Calculated properties

formula	symmetry	system	method	remark	result
dissociation of adsorbed N2O into adsorbed NO and N on Ru(0001) with 1.3 preadsorbed ethylbenzene molecules per nm²	-	1.59 nm² cell, PhEt: ethylbenzene	rev-vdW-DF2	this method missed its lab check on clean surfaces' barriers	activation barrier relative to the adsorbed reactant 0.12 eV; reverse E_a relative to isolated adsorbed products 2.19 eV; transition-state energy referenced to the vapour-phase reactant -1.33 eV
aqueous-phase [Al(C5H7O2)(OH)(H2O)3]+	-	octahedral, singlet, ligand bound by 2 carbonyl O; ligand, in any protonation state: acetylacetonate	ωB97M-V/SMD//B3LYP-D4 with no outer waters	-	highest occupied molecular orbital (HOMO) energy -9.201 eV; lowest virtual orbital energy ε_L (possibly a diffuse state) 0.435 eV; Gibbs energy of solvation in a continuum solvent -293.2 kJ/mol; dipole moment about the center of mass 7.44 D
Si(100)-(2×1):Cl with Cl–Si–Si–Cl dimers	-	O atom (bonded to 2 Si of the surface) of reacted N2O (split into N2 (with no bond to the surface) and O (on Si)), surface coverage 0.85 nm⁻²	r2SCAN ΔSCF on r2SCAN+rVV10 geometries	other products may be lower	O 1s core-electron binding energy (CEBE) from the adsorbate-free substrate's vacuum level on a scale anchored to one measured line 537.07 eV
a-InGaZnO4 (cooling rate 270 K/ps)	-	Ga atom (with a share of the trapped electrons; neighbours O at 1.90, 1.95 and 1.95 Å; nearest metal In at 2.92 Å; 1.5 Å from the defect) at an O vacancy (charge 0; the missing O was bonded to 1 In, 1 Ga and 2 Zn; nearest metals Ga at 1.5 Å, In at 1.9 Å, Zn at 2.2 Å, Zn at 2.5 Å and In at 3.5 Å)	r2SCAN ΔSCF	not checked against measurements; a learned potential made the glass	ΔE_B(Ga 2p) with respect to the pristine-film Ga average -0.25 eV
(101) face of alpha-cristobalite SiO2 carrying 4.9 hydroxyls per square nanometre as single silanols	-	Hf atom (in C8H21HfN2O2; bonded to O and 2 N, and to 2 O of the surface) of the adsorbed product of the step O-Hf(NEtMe)3* + glycol → O-Hf(NEtMe)2(OCH2CH2OH)* + HNEtMe (earlier: Hf(NEtMe)4 binds at O-H and loses NEtMe as HNEtMe), surface coverage 0.61 nm⁻²	HSE06 ΔSCF on r2SCAN+rVV10 geometries	not checked against measurements; the product may have lower forms; less sure for a transition metal in a compound	ΔBE(Hf 4f7/2) vs. Hf bonded to 4 N in Hf(NEtMe)4(g) 1.28 eV
the aqueous cleavage of the Si-O bond of SiF3-OSi(OH)3 (a cluster model of SiO2) by water (helped by H2SO4)	-	3 further explicit waters, etchant at 1 mol/L, its parts already together, associative path	ωB97M-V/SMD//B3LYP-D4	this method missed its lab check	gas-phase electronic component of the free-energy barrier at 25 °C 1.6 kJ/mol; continuum solvation contribution to ΔG‡ at 25 °C -24.0 kJ/mol; ΔZPE term of the free-energy barrier ΔG‡ at 25 °C 9.8 kJ/mol; thermal enthalpy contribution to the Gibbs free energy of activation at 25 °C -1.6 kJ/mol; -TΔS term in the Gibbs free energy barrier at 25 °C 60.6 kJ/mol
corundum (aluminum oxide)	-	Zn-on-Al substitution, defect charge -1, conc. 1E20 cm-3, w/o free-carrier scattering, directional avg.	HSE06 (partly with r2SCAN force constants) + T-matrix and Boltzmann transport	the same calculation in r2SCAN missed its lab check on dopants that give free carriers; the defect's scattering is probably a little low	κ_ph at T = 200 K 51.3 W/mK; κ_ph at T = 400 K 22.0 W/mK; κ_ph at T = 600 K 14.7 W/mK
Zn(C2H5)(hfac) adsorbed on Cu(111)	-	hfac: hexafluoroacetylacetonate	r2SCAN+rVV10//rev-vdW-DF2	the same calculation in rev-vdW-DF2 missed its lab check	adsorption energy ΔE_ads (exothermic negative) -1.60 eV; formation energy w.r.t. Zn(s) + CH4(g) + H2O(g) + HF(g) + H2(g) 10.68 eV
4-formula-unit SrTiO3 perovskite supercell with 1 La substituted for Sr and 1 Al for Ti	-	lowest arrangement found, (111) film at +2% biaxial strain, space group P1, pseudocubic axes a ≤ b ≤ c	r2SCAN+rVV10	this method missed its lab check; functionals disagree on how polar it is; for one orientation of the dopants; the cell is polar, so this may be a frozen ferroelectric's response; r2SCAN+rVV10 missed a lab check of how strain shifts anatase's soft mode; omits the quantum motion that keeps real SrTiO3 non-polar	soft-mode frequency along the a axis 68 cm^-1; soft phonon frequency for polarization along b 68 cm^-1; frequency of the c-polarised soft phonon 128 cm^-1; soft-mode fraction of the ionic dielectric constant along a 0.19; relative contribution of the soft mode to the lattice dielectric constant along b 0.12; soft-mode fraction of the ionic dielectric constant along c 0.40
splitting of surface-bound MoOCl2 into surface-bound MoCl2 and one oxygen adatom on the (001) face of beta-Mo2N terminated by molybdenum and nitrogen	-	-	rev-vdW-DF2	this method puts whole depositions too far uphill	Δ_rE for separately adsorbed species 0.41 eV
the reaction Mo((CH3)3CN)2Cl2(g) + 1/3 O3(g) → Mo(s) + 2 CH3C(CH3)NH(g) + 1/2 C2H4(g) + CO(g) + 2 HCl(g)	-	-	ωB97M-V with measured sublimation enthalpies	this method missed its lab check	ΔH(298 K) of reaction -0.49 eV
a 6-atom Mo cluster on monolayer MoTe2	-	lowest flat-lying form	r2SCAN+rVV10	the program warned about an electronic state	shortest Mo-Mo distance in the cluster 2.12 Å; nearest-neighbor distance to a surface Te atom 2.69 Å; cluster net charge from Bader analysis 0.86 e; net spin magnetization of the cluster by Hirshfeld partitioning 0.8 Bohr magnetons; cluster/support interaction energy with the isolated cluster kept at its adsorbed geometry (positive for attraction) 4.41 eV
gas-phase reaction Si(NEtMe)(OMe)3 → Si(OMe)3 + NEtMe	-	-	a collision-limit estimate on PBE0-D3(BJ)	not checked against measurements	log10 of the upper-bound first-order rate constant (s⁻¹) in the high-pressure limit at 200 °C -24.1; log10 of the upper-bound first-order rate constant (s⁻¹) in the high-pressure limit at 300 °C -16.3; log10 of the upper-bound first-order rate constant (s⁻¹) in the high-pressure limit at 400 °C -10.9
fluorine-passivated β-Ga2O3(010) with 11.6 fluorine atoms per nm²	-	ligand transfer F* + NbCl5 → Cl* + NbFCl4, which hands Cl to a top Ga atom (originally bonded to 3 F and 2 O), surface area of 1.37 nm² per cell	ωB97M-V//r2SCAN+rVV10	not checked against measurements; the surface is metastable, as it has a lower form	adsorption energy E_ads prior to reaction, with negative values for exothermic adsorption -2.01 eV; energy change from the separated reactants to the products as adsorbed, desorption not included -1.65 eV
product complex of the gas-phase reaction Al(CH3CH(CH3)O)(CH3)2 + HOSiH2OSiH2OH → Al(OSiH2OSiH2OH)(CH3)2 + CH3CH(CH3)OH	-	singlet; second reactant: a molecular model of a pair of neighbouring silanols; surface modeled: silica	ωB97M-V//ωB97X-D3(BJ)	not checked against measurements	H − H(separated reactants) at 298 K -159.4 kJ/mol
second transition state in the aqueous oxidation of the Si-Ge bond of SiH(GeH3)(OH)-GeH3 (a cluster model of SiGe) by HO2⁻	-	3 further explicit waters, etchant at 1 mol/L, multistep oxidation; at this point: Ge-O forms, Si-Ge breaks, O-O breaks and H transfer	B3LYP-D4/C-PCM	-	interatomic distance r(Si-Ge) for the bond to the departing group 2.597 Å; imaginary-mode frequency ν_i (magnitude) 396 cm^-1
two-atom system of uncharged Zn and Tc in free space	-	μ < 0 if Tc is δ−, lowest-energy electronic solution found	scalar-relativistic r2SCAN	-	dipole moment at a separation of 2.2 Å 0.45 D; dipole moment at a separation of 2.4 Å 0.37 D
Cl-on-N defect in suspended monolayer β-ZrNCl	-	-	HSE06	-	q at E_F = E_VBM + E_g/2 2 e; highest thermodynamically stable charge state 2 e; most negative thermodynamically stable charge 0.00 e
gas-phase dissociative ionization e⁻ + MoCpCl(CO)2 → MoCl(CO)2⁺ + Cp + 2 e⁻	-	-	B2GP-PLYP-D3(BJ)//ωB97X-D3(BJ)	not checked against measurements; a ground state's spin is unsure	thermochemical onset at 0 K 12.32 eV
one magnesium atom on an unsupported 1H-WSe2 monolayer with a pair of selenium vacancies stacked directly above one another in the two faces	-	adatom binding site, substrate supercell of 79 atoms	HSE06+rVV10 on r2SCAN+rVV10 geometries	-	energy of the highest occupied state referenced to the atom-side vacuum level -4.71 eV; energy of the lowest unoccupied state referenced to the atom-side vacuum level -3.70 eV
monoclinic hafnia	-	In-on-Hf substitution next to a vacancy on the O sublattice, charge 0, spin 1/2, on the O site with 3 Hf at a mean 2.08 Å, about C1 symmetry, nucleus: O with 3 Hf at 2.14 to 2.21 Å and 1 In at 2.19 Å, 2.19 Å from the atom with the most spin	HSE06	this charge is never the stable one	net p-electron spin within the atom's projector augmented-wave sphere 0.027 electrons
gas-phase dissociative ionization e⁻ + SbMe2(iPr) → SbMe(iPr) + CH3⁺ + 2 e⁻	-	-	CCSD(T)//ωB97X-D3(BJ)	not checked against measurements	thermochemical onset at 0 K 12.33 eV
AlCl3 on the (0001) face of β-Si3N4 with surface densities of 6.0 nm⁻² F and 6.0 nm⁻² NH	-	coverage 0.67 × 10¹⁴ cm⁻², molecular state	r2SCAN+rVV10	-	q_ads (Bader, net) 0.05 e; vacuum level shift upon adsorption 0.66 eV
reaction Ru(Cp)* + H* → Ru* + CpH* on Ru/Si-terminated CsCl-type RuSi(110)	-	-	rev-vdW-DF2	the saddle is only one stage's, and another may be higher; DFT didn't follow the whole path	d_TS(Ru-C), breaking bond 2.51 Å; r(C···H) of the newly forming bond in the transition structure 1.11 Å; rigid-slab imaginary frequency at the first-order saddle point, given as a positive number 91 cm^-1; net QTAIM charge on the adsorbate in the transition state -0.55 e; ZPE correction to E_a,fwd 0.06 eV
Al (aluminum)	-	substitutional Ag	PBEsol	this method missed its lab check	ΔE_f at a hydrostatic volume change ΔV/V_0 = -1.5% 2 meV; ΔE_f at a hydrostatic volume change ΔV/V_0 = +1.5% -1 meV; change in defect formation energy at -2% biaxial strain in the (111) plane 16 meV; change in defect formation energy at +2% biaxial strain in the (111) plane 6 meV; ΔE_f at -1% strain under uniaxial stress along [100] 6 meV; ΔE_f at +1% strain under uniaxial stress along [100] 5 meV
SrZrO3 in its perovskite form	-	biaxially strained (111) film, ε = -2%, space group P21/c, pseudo-cubic frame with a ≤ b ≤ c	LDA	the same calculation in PBEsol on the r2SCAN+rVV10 structure missed its lab check	high-frequency dielectric constant along a 4.65; optical dielectric constant along the b axis 4.68; high-frequency relative permittivity parallel to the c axis 4.68
m-ZrO2(-111) hydroxylated with 4.5 bridging OH nm⁻²	-	reaction O-H* + Ru(tmm)(CO)3 → O-Ru(CO)3(tmm·H)* (Ru(tmm)(CO)3 = tricarbonyl(trimethylenemethane)ruthenium) at a full inhibitor layer of bis(dimethylamino)dimethylsilane (bound by SiMe2(NMe2)2 + H* → SiC4H12N* + C2H7N; 2.3 per nm²), less one molecule per cell,, at a gas pressure of 10 Pa, in a 1.33 nm² simulation cell	transition-state theory on r2SCAN+rVV10	not checked against measurements; the product can fall back, so it assumes a further step that takes 1 s; with estimated vibrations	log10 of the net rate per site in s⁻¹ at 150 °C, ignoring competing reactions -10.0; log10 of the net rate per site in s⁻¹ at 250 °C, ignoring competing reactions -10.7; log10 of the net rate per site in s⁻¹ at 350 °C, ignoring competing reactions -11.1
(31-44) twin interface in hcp Re	-	-	r2SCAN	this method missed its lab check	GB energy 1.66 J/m²; excess volume per unit area 0.25 Å
CoSi2	Fm-3m	S on Co's site	r2SCAN	-	relaxation volume in a 192-site supercell 9.2 Å3; separation between the defect atom and its nearest Si neighbour 2.52 Å; Bader net charge of the sulfur atom forming the defect -1.40 e
a-In–Ga–Zn–O with cation ratio In:Ga:Zn = 2:1:2	-	Ga atom (with a share of the trapped electrons; neighbours O at 1.91, 1.96 and 1.99 Å; nearest metal Ga at 2.54 Å; 1.62 Å from the defect) at an O vacancy (charge 0; the missing O was bonded to 1 In and 2 Ga; nearest metals Ga at 1.6 Å, Ga at 1.6 Å, In at 2.7 Å, Ga at 3.2 Å and Zn at 3.3 Å)	HSE06 ΔSCF on r2SCAN geometries	not checked against measurements; a learned potential made the glass	ΔE_B(Ga 2p) with respect to the pristine-film Ga average 0.14 eV
two-atom system of uncharged B and Ca in free space	-	lowest-energy electronic solution found	scalar-relativistic r2SCAN	-	highest occupied molecular orbital energy at a separation of 0.8 Å -3.90 eV; highest occupied molecular orbital energy at a separation of 0.9 Å -3.88 eV; highest occupied molecular orbital energy at a separation of 1 Å -3.92 eV; highest occupied molecular orbital energy at a separation of 1.1 Å -3.92 eV; highest occupied molecular orbital energy at a separation of 1.2 Å -3.80 eV; highest occupied molecular orbital energy at a separation of 1.3 Å -3.53 eV
P42/nmc tetragonal Hf0.5Zr0.5O2, Sc on 6.25% of cation sites, compensating O vacancies on 1.56% of O sites	-	epitaxially strained to the (111) plane of the polar phase at +3% biaxial strain, in its own lowest-energy orientation, single Hf15Zr15Sc2O63 SQS	r2SCAN+rVV10	the tetragonal cell is distorted, and is tetragonal only on average	mean q_B(Sc) 2.12 e; mean q_B(Hf) 2.73 e; mean q_B(Zr) 2.69 e; mean q_B(O) -1.36 e